First-principles data

PbMnPtO6 [P-31c] / r2SCAN / average Bader charge of Pb: 2.14 e / average Bader charge of Mn: 2.00 e / average Bader charge of Pt: 1.71 e / average Bader charge of O: -0.98 e
CoRuSi [P4/nmm] / r2SCAN / average Bader charge of Co: -0.12 e / average Bader charge of Ru: -0.35 e / average Bader charge of Si: 0.48 e